Computed values

- Ru segregant at the coincidence interface between Rh(111) and β-Si₃N₄(0001), solute at the most open of the Rh sites, 1.56 nm² of interface per solute, matching 25:3 surface unit cells, rotated 30°, Si₃N₄ at 2% and 2% strain: r²SCAN (remark: not checked against measurements; an idealized interface, with no sites tried inside the Si3N4) segregation energy relative to a substitutional site in bulk Rh (negative = favorable segregation) 0.30 eV
- Co at the Σ9 (221)[1-10] symmetric tilt grain boundary in fcc Rh, one solute atom per 0.87 nm²: GGA-PBEsol (remark: the same calculation in r2SCAN missed its lab check) lowest segregation energy, referenced to a substitutional site in bulk Rh (negative values favour segregation) -0.17 eV
- aluminum at the coincidence-lattice interface of rhodium (111) with the nitrogen-terminated (111) face of TiN, solute replacing Rh, d = 1.0 Å from the interface plane, solute density 1/1.00 nm⁻², coincidence cell 16:13, twist 13.9°, ε(TiN) = -0.4%, -0.4%: r²SCAN (remark: not checked against measurements; an idealized interface, with no sites tried inside the TiN) segregation energy relative to a substitutional site in bulk Rh (negative = favorable segregation) -0.06 eV
- Si at the coincidence interface of Rh(111) with Si-terminated 3C-SiC(111), area per solute 0.75 nm², supercell with 4:3 surface cells, rotation angle 30°, in-plane strains in SiC of 0.7% and 0.7%: RPBE (remark: not checked against measurements; an idealized interface, with no sites tried inside the SiC) lowest segregation energy, referenced to a substitutional site in bulk Rh (negative values favour segregation) -0.11 eV